1. Ga4PN3 (Cm, no. 8): PET-OMAD-S (machine-learned potential) energy relative to the composition-weighted average of GaP and GaN in their R-3m forms 53.07 meV atom⁻¹
2. Ga2PN (C2/m): MS2 (remark: doubtful: it includes the strain energy of another functional's geometry) energy relative to the composition-weighted average of GaP and GaN in their R-3m forms -23.38 meV atom⁻¹